formula; symmetry; method; result
SrHfO2; No. 160; MACE-MPA-0 (machine-learned potential); softest optical mode frequency at q = 0 (negative if unstable) 76.51 1/cm
In7AlP8; P-42m; DFT (r2SCAN); electron effective mass 0.10 m0